Computed values

Formula; Space group; Case; Theory; Strain energy [meV atom⁻¹]; Half-trace of the in-plane stress tensor (compression negative) [GPa]
cristobalite-type BPO4; I-4; +1.5% biaxial strain in the (001) plane; DFT (r2SCAN); 0.782; 1.338